Simulation summary

Zr3Zn4In2 (space group C2/m), (110) surface, 7.9 Å film by r2SCAN => work function Φ 4.24 eV
iron(II) tantalate (space group C2/m, No. 12) by r2SCAN => largest atomic spin magnetic moment 3.641 μB; vs measured: FeTa2O6 (P42/mnm): ordered moment = 4.08 μB (for Fe)
CoCu (space group R-3m), (11-20) surface, 3.7 Å film by r²SCAN+rVV10 => N(E) within ~0.2 eV of EF 0.505 states/eV per atom, largest atomic spin magnetic moment 2.074 μB
AuEuAs (space group P63/mmc, No. 194), (11-20) facet, d_slab = 8.8 Å by r2SCAN => net spin moment 2.33 μ_B/atom
Ga2IrTi5 (space group I4/mmm, No. 139), (100) facet, d_slab = 9.0 Å by MACE-MPA-0 (machine-learned potential) => surface energy 1.64 J m⁻²
Zn3MgSeTe3 (space group Cm, No. 8) by r²SCAN+D3(BJ) => orientationally averaged effective hole mass (harmonic average) 0.329 mₑ
Bi5InCa2 (space group I4/mmm, No. 139), neutral In self-interstitial (In(i)), 32-atom simulation cell by r2SCAN => N(E) within ~0.4 eV of EF 0.458 states/eV per atom
La5Mg4Sr (space group P4/mmm, No. 123), Zr substituting for La (Zr(La)) (8-fold site), 1 in every 20 substituted by HSE06 (remark: doubtful) => substitution energy 0.98 eV